DFT results

Calculations on SbSiSe3(0001) (R-3) (outermost layer 3 Se, subsurface Si, from the bulk band edges) with hybrid DFT (HSE06) yield an electron affinity (EA) of 4.27 eV.

Calculations on the (11-20) surface of Na2OsO4 (P-62m) (ending in 2 Na over 2 O, from the bulk band edges) with hybrid DFT (HSE06) yield an electron affinity (EA) of 2.65 eV.

With hybrid DFT (HSE06), we obtain for ordered Ba0.5Sr0.5Te0.5Se0.5(10-14) (R3m) (outermost layer BaSe, subsurface SrTe, from the bulk band edges) an electron affinity (EA) of 2.30 eV.

With hybrid DFT (HSE06), we obtain for La3ONSe2(001) (C2/m) (outermost layer Se, subsurface La, from the bulk band edges) an electron affinity (EA) of 3.20 eV.